Calculated properties

PET-MAD-S 1.6 (machine-learned potential) gives trigonal Ag2CuIn (space group No. 156) a formation energy of 0.13 eV per atom.
TPSS predicts that orthorhombic InBAsP (space group No. 25) has a formation energy of 0.17 eV per atom.
PBE gives hexagonal Mn5Ga3 (space group No. 193) a formation energy of 0.01 eV per atom.
PBE gives orthorhombic NiAg3 (space group No. 25) a formation energy of 0.18 eV per atom.
PBEsol gives rhombohedral CuNbS3 (space group No. 161) a formation energy of -0.62 eV per atom.
LDA predicts that monoclinic SiSn (space group No. 8) (remark: doubtful: it includes the strain energy of another functional's geometry) has a formation energy of 0.12 eV per atom.
r2SCAN predicts that orthorhombic vanadium-gallium (space group No. 65) has a formation energy of -0.13 eV per atom.
revTPSS predicts that orthorhombic Pb2TiSnO6 (space group No. 25) (remark: doubtful: it includes the strain energy of another functional's geometry) has a formation energy of -1.92 eV per atom.